DFT results

- RbPuO6Se (space group P1): r²SCAN net spin moment 0.1 μ_B/atom
- PuSrBa2O6 (space group P21/c): r²SCAN nearest-neighbour Pu–O distance 2.05 Å, nearest-neighbour Sr–O distance 2.46 Å, nearest-neighbour Ba–O distance 2.66 Å
- RbCd4As2P (space group R-3m): r2SCAN+rVV10 volume 26 A^3/atom
- CoThSi3 (space group I4mm): r²SCAN (remark: metallic, and in good metals electrons carry most of the heat) B/G ratio 1.77, longitudinal sound velocity 5.66 km s⁻¹, transverse elastic wave velocity vt 3.21 km s⁻¹, average speed of sound 3.57 km s⁻¹, Debye temp. 419 K, glass limit of κ_lat 1.0 W/mK
- Sn3Pd4Sr2As (space group P-4m2): r²SCAN real part of the dielectric function at 633 nm -9.4, optical dielectric constant (imaginary part, 633 nm) 9.2
- Ir2V3Ti3 (space group R32): r²SCAN nearest-neighbour Ti–V distance 2.44 Å, nearest-neighbour V–Ir distance 2.70 Å
- Fe4Y3GdO12 (space group Pm): r²SCAN mean Gd spin magnetic moment including the spin polarization it induces 6.99 Bohr magnetons
- C22H10O4 (space group P-1): HSE calculated direct gap Eg^dir 2.67 eV, calculated band gap in the presence of spin-orbit coupling 2.67 eV
- GaCuTi6 (space group P4/mmm): r²SCAN Ga 4p orbital occupancy per atom 2.8, normalized first moment of the occupied Ga 4p projected density of states about EF -2.49 eV
- CaSrNF (space group R3m): r2SCAN shifted to the HSE06 gap n∞ 2.04, electronic dielectric constant 4.15, refractive index at a wavelength of 589 nm 2.15, optical anisotropy Δn in the long-wavelength limit 0.004, birefringence at a wavelength of 589 nm 0.011, Abbe number Vd 10
- GaSrGeH (space group P3m1): r²SCAN magnitude of the Ga quadrupole coupling constant 19.3 MHz, highest Ga NQR frequency 9.65 MHz, Vzz at the Ge nucleus -8.04 ×10²¹ V/m², EFG asymmetry parameter η at the Ge site 0.00, magnitude of the Ge quadrupole coupling constant 38.1 MHz, highest Ge NQR frequency 6.35 MHz
- Ga3InLa2 (space group Fmmm): r²SCAN elastic constant C44 47.7 GPa, elastic constant C55 56.1 GPa, elastic constant C66 48.8 GPa